Computed values

Calculations on a K-on-Ba substitution (K$_\text{Ba}$) in Ruddlesden-Popper ZrBa$_{2}$O$_{4}$ with r2SCAN, against HSE06's band edges yield a depth of the defect's deepest level from the nearer band edge of 0.77 eV and an acceptor ionisation energy (E$_{A}$ − E$_{V}$) of 0.77 eV. With r2SCAN, against HSE06's band edges, we obtain for a Cd-on-Ga substitution (Cd$_\text{Ga}$) in Ga$_{2}$SrO$_{4}$ in P2$_{1}$/c a depth of the defect's deepest level from the nearer band edge of 2.08 eV and an ionisation energy E$_{A}$ of the cadmium acceptor measured from the valence-band edge of 2.08 eV. With r2SCAN, against HSE06's band edges, we obtain for a Cu interstitial defect (Cu$_\text{i}$) in Zn$_{2}$SiO$_{4}$ phase II a depth of the defect's deepest level from the nearer band edge of 1.49 eV. With r2SCAN, against HSE06's band edges, we obtain for a Ga interstitial defect (Ga$_\text{i}$) in wolframite-type MoMgO$_{4}$ in P2/c a depth of the defect's deepest level from the nearer band edge of 1.14 eV. With r2SCAN+rVV10, against HSE06's band edges, we obtain for a N-on-O substitution (N$_\text{O}$) in Al$_{2}$Sr$_{2}$O$_{5}$ in Ima2 a depth of the defect's deepest level from the nearer band edge of 1.97 eV, an acceptor ionisation energy (E$_{A}$ − E$_{V}$) of 1.97 eV and a photon energy at the acceptor emission maximum of 1.31 eV. With r2SCAN+rVV10, against HSE06's band edges, we obtain for an As-on-Se substitution (As$_\text{Se}$) in Sb$_{16}$Se$_{21}$S$_{3}$ in P-1 a depth of the defect's deepest level from the nearer band edge of 0.63 eV, a donor ionisation energy (E$_{C}$ − E$_{D}$) of 0.85 eV and a dopant acceptor ionisation energy from the valence-band edge of 0.63 eV. With r2SCAN, against HSE06's band edges, we obtain for interstitial Si in ZnTa2O6 in Pbcn a depth of the defect's deepest level from the nearer band edge of 0.51 eV. Calculations on a Mg-on-Al substitution (Mg$_\text{Al}$) in Al$_{4}$Y$_{4}$O$_{11}$ in P1 with r2SCAN, against HSE06's band edges yield a depth of the defect's deepest level from the nearer band edge of 0.61 eV, an acceptor ionisation energy (E$_{A}$ − E$_{V}$) of 0.61 eV, a classical carrier capture barrier ΔE$_{b}$ of 0.43 eV and a photon energy at the acceptor emission maximum of 1.25 eV.